First-principles data

Crystal & System & Theory & Remark & Result \\
\hline
the aqueous cleavage of the Ge-O bond of Ge(OH)3-OH by H2O2 (keeping its O-O bond) & 3 further explicit waters, etchant at 1 mol/L, associative path & ωB97M-V/SMD//B3LYP-D4 & this method missed its lab check & electronic energy of the reactant complex relative to the isolated reactants -44.7 kJ mol⁻¹; electronic energy of the first transition state (Ge–O bond formation with 2 hydrogen transfers) with respect to the isolated reactants 12.3 kJ mol⁻¹; ΔE$_{elec}$ of the first intermediate (adduct) vs. separated reactants -12.3 kJ mol⁻¹; second-step (H transfer) transition-state electronic energy relative to the reactants at infinite separation -12.8 kJ mol⁻¹; ΔE$_{el}$(separated reactants → adduct IM2) -27.1 kJ mol⁻¹; electronic energy of TS3 (Ge-O bond cleavage) relative to the separated reactants -15.4 kJ mol⁻¹ \\
the aqueous cleavage of the Si-Si bond of Si(SiH3)(SnH3)(OH)-SiH3 (a cluster model of SiGeSn) by water & 3 further explicit waters, in pure water, direct path with no adduct & ωB97M-V/SMD//B3LYP-D4 & this method missed its lab check & electronic energy of the reactant complex relative to the isolated reactants -35.3 kJ mol⁻¹; electronic energy of the first transition state relative to the separated reactants (Si-O forms, Si-Si breaks and H transfer) 68.2 kJ/mol; electronic energy of the post-cleavage intermediate (new group on the central atom) minus the sum of the electronic energies of the isolated reactants 58.2 kJ mol⁻¹; electronic energy of TS2 (2 H transfers) relative to the separated reactants 62.3 kJ mol⁻¹; electronic energy of the product complex relative to the isolated reactants -115.6 kJ mol⁻¹ \\
the aqueous cleavage of the Ta-N bond of TaO(OH)2-NHTaO(OH)2 (a cluster model of the oxidised surface of a nitride of Ta) by HCl & 3 further explicit waters, etchant at 1 mol/L, its parts already together & ωB97M-V/SMD//B3LYP-D4 & this method missed its lab check; includes the metal's uptake of water; the metal may hold too few waters; forms with a further bridge, which can be much lower, were left out & electronic energy of the reactant complex relative to the isolated reactants -201.4 kJ mol⁻¹; electronic energy of the product complex relative to the isolated reactants -252.9 kJ mol⁻¹ \\
the aqueous cleavage of the Si-Si bond of Si(SiH3)F2-SiH3 (a cluster model of silicon) by HF & 4 further explicit waters, etchant at 1 mol/L, associative path & ωB97M-V/SMD//B3LYP-D4 & this method missed its lab check & electronic energy of the reactant complex relative to the isolated reactants -32.1 kJ mol⁻¹; electronic energy of the first transition structure (Si–F formation accompanied by H transfer) measured from the reactants at infinite separation -31.6 kJ mol⁻¹; E$_{el}$(adduct intermediate) − E$_{el}$(separated reactants) -52.2 kJ mol⁻¹; electronic energy of the second transition state relative to the separated reactants (Si-Si breaks and 2 H transfers) 23.1 kJ/mol; electronic energy of the product complex relative to the isolated reactants -166.0 kJ mol⁻¹ \\
F⁻-induced Si–Ge bond scission in the SiGe model cluster Si(OH)$_{3}$-GeH$_{3}$ in water & associative attack at 1 molar etchant, with 3 more water molecules included explicitly & ωB97M-V/SMD//B3LYP-D4 & this method missed its lab check & electronic energy of the reactant complex relative to the isolated reactants -59.8 kJ mol⁻¹; electronic energy of TS1 (Si–F bond formation) relative to the isolated reactants -44.5 kJ mol⁻¹; ΔE$_{elec}$ of the first intermediate (adduct) vs. separated reactants -52.3 kJ mol⁻¹; ΔE(TS2, Si–Ge cleavage) relative to separated reactants -41.3 kJ mol⁻¹; electronic energy of the second intermediate (bond cleaved, new group on the central atom) relative to the separated reactants -71.2 kJ mol⁻¹; E$_{elec}$(TS3, H transfer) − ΣE_elec(isolated reactants) -48.4 kJ mol⁻¹ \\
Ge-Si bond breaking by H2O in the water-solvated Ge(SiH$_{3}$)(OH)$_{2}$-SiH$_{3}$ cluster model of SiGe & associative mechanism, in pure water, 3 extra water molecules treated explicitly & ωB97M-V/SMD//B3LYP-D4 & this method missed its lab check & electronic energy of the reactant complex relative to the isolated reactants -41.1 kJ mol⁻¹; electronic energy of the first transition state (Ge–O bond formation with 2 hydrogen transfers) with respect to the isolated reactants 52.6 kJ mol⁻¹; ΔE$_{elec}$ of the first intermediate (adduct) vs. separated reactants 46.3 kJ mol⁻¹; ΔE(TS2, Ge–Si cleavage) relative to separated reactants 109.7 kJ mol⁻¹; electronic energy of the second intermediate (bond cleaved, new group on the central atom) relative to the separated reactants 105.5 kJ mol⁻¹; E(TS3) − E(separated reactants) for the step with 2 H transfers 116.9 kJ mol⁻¹ \\
the aqueous cleavage of the Si-Cl bond of Si(SiH3)3-Cl (a cluster model of silicon after a halogen's etch) by F⁻ & 6 further explicit waters, etchant at 1 mol/L, associative path & ωB97M-V/SMD//B3LYP-D4 & this method missed its lab check & electronic energy of the reactant complex relative to the isolated reactants -40.5 kJ mol⁻¹; E$_{el}$(adduct intermediate) − E$_{el}$(separated reactants) -80.5 kJ mol⁻¹; electronic energy of the product complex relative to the isolated reactants -96.6 kJ mol⁻¹ \\
aqueous oxidation of the Si-H bond of Si(OSiH3)3-H (a cluster model of silicon's native oxide) by H2O2 with NH3 & 3 additional explicit water molecules, 1 M preassociated etchant, stepwise oxidation & ωB97M-V/SMD//B3LYP-D4 & this method missed its lab check & electronic energy of the reactant complex relative to the isolated reactants -29.0 kJ mol⁻¹; electronic energy of TS1 (Si–O bond formation) relative to the isolated reactants -1.6 kJ mol⁻¹; E$_{el}$(adduct intermediate) − E$_{el}$(separated reactants) -48.4 kJ mol⁻¹; electronic energy of the second transition state relative to the separated reactants (H-O forms, Si-H breaks and O-O breaks) 23.5 kJ/mol; electronic energy of the product complex relative to the isolated reactants -504.6 kJ mol⁻¹ \\
the aqueous cleavage of the Si-Cl bond of Si(OH)3-Cl by water (helped by HF) & 3 further explicit waters, etchant at 1 mol/L, direct path with no adduct & ωB97M-V/SMD//B3LYP-D4 & this method missed its lab check & electronic energy of the reactant complex relative to the isolated reactants -42.9 kJ mol⁻¹; electronic energy of the transition state relative to the separated reactants (Si-O forms, Si-Cl breaks and 2 H transfers) -12.7 kJ/mol; electronic energy of the product complex relative to the isolated reactants -74.2 kJ mol⁻¹ \\
Ti–N bond cleavage in Ti(OH)$_{3}$-NHTi(OH)$_{3}$ (a cluster model of an oxidized titanium nitride surface) by HF$_{2}$⁻ in aqueous solution & plus 3 explicit H2O, etchant conc. 1 M, route beginning with attachment of the incoming group to the metal & ωB97M-V/SMD//B3LYP-D4 & this method missed its lab check; includes the metal's uptake of water; the metal may hold too few waters; forms with a further bridge, which can be much lower, were left out & electronic energy of the reactant complex relative to the isolated reactants -73.2 kJ mol⁻¹; electronic energy of TS1 (Ti–F bond formation) relative to the isolated reactants -63.5 kJ mol⁻¹; electronic energy of the first intermediate (bond intact, new non-water ligand on the metal) relative to the separated reactants -130.8 kJ mol⁻¹; E$_{el}$(TS2, Ti–F forming) − E$_{el}$(separated reactants) -115.4 kJ mol⁻¹; electronic energy change from separated reactants to the second intermediate, in which the metal has gained a ligand other than water and the bond is still intact -170.2 kJ mol⁻¹; electronic energy of TS3 (Ti-N bond cleavage) relative to the separated reactants -120.4 kJ mol⁻¹ \\
Si–C bond cleavage in the SiC or SiCO cluster model Si(OH)$_{3}$-C(SiH$_{3}$)$_{3}$ by OH⁻ in aqueous solution & associative attack at 1 molar etchant, with 3 more water molecules included explicitly & ωB97M-V/SMD//B3LYP-D4 & this method missed its lab check & electronic energy of the reactant complex relative to the isolated reactants -94.2 kJ mol⁻¹; electronic energy of TS1 (Si–O bond formation) relative to the isolated reactants -40.4 kJ mol⁻¹; E$_{el}$(adduct intermediate) − E$_{el}$(separated reactants) -65.9 kJ mol⁻¹; electronic energy of the second transition state (Si–C bond breaking with hydrogen transfer) with respect to the isolated reactants -31.2 kJ mol⁻¹; electronic energy of the product complex relative to the isolated reactants -150.4 kJ mol⁻¹ \\
Zr-O bond breaking by H2O in the water-solvated Zr(OH)$_{3}$-OZr(OH)$_{3}$ cluster model of ZrO$_{2}$ & 3 extra explicit H2O, pure water, hydrolysis reaction & ωB97M-V/SMD//B3LYP-D4 & this method missed its lab check; includes the metal's uptake of water; the metal may hold too few waters; forms with a further bridge, which can be much lower, were left out & electronic energy of the reactant complex relative to the isolated reactants -128.3 kJ mol⁻¹; electronic activation energy ΔE‡ for breaking the Zr–O bond, referenced to infinitely separated reactants -79.3 kJ mol⁻¹; electronic energy of the product complex relative to the isolated reactants -79.7 kJ mol⁻¹ \\